Simulation summary

A Mn-on-Al substitution in cubic AlSb (F-43m, cubic) (defect charge -1, spin magnetic moment 5 μ_B) was studied in PBEsol (remark: its small supercell probably lowers the symmetry), where its on-site force constant of Mn (softest direction) equals 6.8 eV/Å², its on-site force constant of Mn (intermediate direction) equals 6.8 eV/Å² and its on-site force constant of Mn (stiffest direction) equals 6.9 eV/Å².
Within PBEsol, a Mn-on-Ga substitution in alpha-Ga2O3 (R-3c, rhombohedral) (defect charge +1, spin magnetic moment 3 μ_B) is found to have an on-site force constant of Mn (softest direction) of 25.3 eV/Å², an on-site force constant of Mn (intermediate direction) of 27.5 eV/Å² and an on-site force constant of Mn (stiffest direction) of 27.5 eV/Å².